Relaxed structures from a DFT study of F on O's site next to a vacancy of O in BeO (P63mc)

They can include metastable forms, forms that only their symmetry keeps from distorting, and reference structures, such as a clean host or a free molecule. Many lattices were held, and may come from another functional. Learned potentials proposed many of the starting structures, and made any amorphous part.

A supercell with the defect (112 Be, 1 F and 110 O atoms, charge -1), relaxed in r2SCAN:
223
Lattice="-1.3454 -11.6513 4.3706 -9.4176 -6.9908 -4.3706 9.4176 2.3303 -8.7411" pbc="T T T"
O 0.011 -7.76 -11.458
O -1.333 -5.435 -11.464
O 1.369 -5.425 -11.46
O 2.751 -3.096 -11.491
Be 0.02 -6.206 -10.931
Be 1.421 -3.871 -10.94
Be 5.378 -3.111 -9.379
O -1.338 -13.208 -9.27
O 0.007 -10.877 -9.27
O -1.337 -8.544 -9.271
O 1.35 -8.546 -9.274
O -2.683 -6.21 -9.287
O 0.012 -6.211 -9.278
O 2.701 -6.213 -9.264
O 1.353 -3.878 -9.266
O 5.393 -1.502 -9.243
F 3.915 -3.955 -8.926
Be -2.692 -7.771 -8.75
Be -1.34 -5.436 -8.753
Be -1.33 -14.76 -8.739
Be 0.013 -12.435 -8.74
Be -1.342 -10.103 -8.736
Be 1.352 -10.107 -8.74
Be 0.002 -7.769 -8.741
Be 2.687 -7.779 -8.74
Be 1.349 -5.438 -8.733
Be 4.055 -0.788 -8.725
Be 6.726 -0.785 -8.724
Be 8.077 1.551 -8.743
Be 4.029 -5.55 -8.644
Be 2.592 -3.059 -8.647
O -1.317 -14.76 -7.088
O -2.682 -12.435 -7.079
O 0.015 -12.435 -7.085
O 2.703 -12.45 -7.101
O -4.035 -10.104 -7.089
O -1.338 -10.1 -7.083
O 1.352 -10.108 -7.089
O 4.037 -10.109 -7.09
O -5.386 -7.783 -7.123
O -2.687 -7.773 -7.108
O 0.003 -7.769 -7.09
O 2.687 -7.777 -7.085
O 5.382 -7.778 -7.083
O -4.036 -5.436 -7.137
O -1.338 -5.433 -7.112
O 1.346 -5.438 -7.081
O 6.724 -5.448 -7.069
O -0.005 -3.105 -7.091
O 8.081 -3.1 -7.071
O 4.026 -0.776 -7.078
O 6.738 -0.775 -7.077
O 4.031 -5.48 -7.031
O 2.653 -3.093 -7.035
O 5.369 -3.119 -6.961
Be -2.67 -15.536 -6.563
Be -4.032 -13.206 -6.555
Be -1.329 -13.209 -6.556
Be 1.38 -13.238 -6.561
Be -5.381 -10.873 -6.555
Be -2.689 -10.875 -6.556
Be 0.007 -10.884 -6.556
Be 2.701 -10.902 -6.554
Be 1.344 -8.555 -6.553
Be 4.036 -8.556 -6.552
Be -4.037 -8.545 -6.572
Be -1.349 -8.544 -6.556
Be -5.396 -6.22 -6.626
Be -2.692 -6.215 -6.59
Be -0.006 -6.215 -6.554
Be -1.352 -3.884 -6.565
Be 6.696 -3.867 -6.557
Be 5.382 -1.594 -6.565
Be 8.075 -1.553 -6.55
Be 6.734 0.77 -6.561
Be 2.681 -6.228 -6.524
Be 5.392 -6.224 -6.525
Be 1.329 -3.886 -6.526
Be 4.058 -3.872 -6.528
Be 2.686 -1.542 -6.533
O -5.43 -6.24 -5.042
O -2.679 -6.218 -4.976
O -5.382 -15.529 -4.921
O -2.685 -15.532 -4.915
O -6.727 -13.199 -4.908
O -4.034 -13.201 -4.907
O -1.342 -13.204 -4.901
O 1.35 -13.224 -4.887
O -5.379 -10.871 -4.903
O -2.691 -10.872 -4.903
O -0.001 -10.876 -4.903
O 2.686 -10.877 -4.903
O 5.389 -10.872 -4.904
O -6.726 -8.546 -4.912
O -4.034 -8.544 -4.927
O -1.351 -8.542 -4.907
O 1.339 -8.546 -4.903
O 4.035 -8.547 -4.902
O 6.732 -8.544 -4.902
O -0.009 -6.213 -4.905
O 2.677 -6.222 -4.884
O 5.385 -6.22 -4.883
O -1.35 -3.883 -4.919
O 1.329 -3.889 -4.887
O 4.016 -3.895 -4.868
O 6.741 -3.893 -4.876
O 2.681 -1.552 -4.895
O 5.383 -1.544 -4.891
Be -5.38 -17.088 -4.395
Be -6.733 -14.754 -4.385
Be -4.034 -14.755 -4.384
Be -1.353 -14.758 -4.373
Be -5.381 -12.422 -4.372
Be -2.69 -12.423 -4.371
Be 0.001 -12.421 -4.368
Be -6.722 -10.086 -4.368
Be -4.036 -10.083 -4.37
Be -1.35 -10.089 -4.371
Be 1.346 -10.101 -4.372
Be 4.039 -10.107 -4.374
Be -8.059 -7.76 -4.375
Be -0.012 -7.764 -4.371
Be 2.686 -7.774 -4.365
Be 5.386 -7.772 -4.365
Be -5.368 -7.738 -4.393
Be -2.71 -7.739 -4.384
Be -4.071 -5.45 -4.427
Be -6.695 -5.439 -4.392
Be -1.379 -5.438 -4.381
Be 1.328 -5.441 -4.356
Be 4.031 -5.441 -4.356
Be 6.737 -5.436 -4.36
Be -2.709 -3.13 -4.384
Be -0.015 -3.111 -4.364
Be 2.682 -3.111 -4.357
Be 5.383 -3.109 -4.383
Be 4.039 -0.782 -4.383
O -5.341 -7.721 -2.751
O -6.734 -14.751 -2.746
O -4.031 -14.752 -2.745
O -8.067 -12.42 -2.718
O -5.381 -12.421 -2.721
O -2.693 -12.421 -2.72
O -0.008 -12.42 -2.718
O -6.713 -10.075 -2.715
O -4.035 -10.082 -2.715
O -1.353 -10.085 -2.721
O 1.34 -10.094 -2.723
O 4.039 -10.1 -2.725
O -0.011 -7.761 -2.722
O 2.688 -7.769 -2.72
O 5.39 -7.771 -2.719
O -2.705 -7.744 -2.729
O -1.382 -5.434 -2.729
O 1.329 -5.438 -2.712
O 4.034 -5.443 -2.708
O -2.706 -3.138 -2.733
O -0.01 -3.11 -2.716
O 2.682 -3.111 -2.711
O 1.34 -0.777 -2.722
Be -4.961 -5.972 -2.581
Be -4.051 -4.021 -2.251
Be -8.075 -15.533 -2.202
Be -5.384 -15.533 -2.224
Be -9.421 -13.2 -2.18
Be -6.727 -13.204 -2.188
Be -4.038 -13.204 -2.188
Be -1.351 -13.201 -2.183
Be -8.062 -10.862 -2.187
Be -5.377 -10.861 -2.186
Be -2.697 -10.862 -2.186
Be -0.01 -10.865 -2.19
Be 2.69 -10.88 -2.191
Be -6.677 -8.487 -2.198
Be -4.048 -8.496 -2.188
Be -1.365 -8.521 -2.183
Be 1.335 -8.539 -2.191
Be 4.039 -8.547 -2.193
Be -2.811 -6.163 -2.234
Be -0.034 -6.208 -2.18
Be 2.682 -6.213 -2.183
Be -1.366 -3.894 -2.184
Be 1.336 -3.884 -2.178
Be -0.003 -1.557 -2.182
Be 2.691 -1.552 -2.187
O -8.07 -15.532 -0.558
O -5.38 -15.516 -0.611
O -9.418 -17.863 -0.544
O -6.725 -13.208 -0.538
O -4.036 -13.208 -0.538
O -1.351 -13.206 -0.534
O -5.38 -10.875 -0.529
O -2.695 -10.874 -0.533
O -0.01 -10.874 -0.544
O 2.685 -10.87 -0.548
O -4.05 -8.532 -0.514
O -1.352 -8.546 -0.533
O 1.338 -8.537 -0.549
O -2.638 -6.231 -0.496
O 0.003 -6.208 -0.531
O -1.341 -3.881 -0.529
O 1.348 -3.88 -0.529
O 0.006 -1.551 -0.533
Be -6.712 -14.786 -0.014
Be -5.381 -12.438 -0.001
Be -2.697 -12.434 0.002
Be -0.006 -12.426 0.002
Be -4.032 -10.102 0.006
Be -1.349 -10.094 0
Be 1.336 -10.091 -0.022
Be -0.009 -7.76 -0.003
Be -2.69 -7.748 0.022
Be -1.352 -5.434 0.023
Be 1.343 -5.434 0.002
Be 0 -3.106 0.002
O -1.35 -10.1 1.65
O 1.328 -10.088 1.61
O -0.005 -7.762 1.646
O -2.697 -12.439 1.652
Be -4.047 -13.236 2.187
Be -2.69 -10.884 2.189
Be 0 -10.871 2.18
Be -1.348 -8.541 2.19
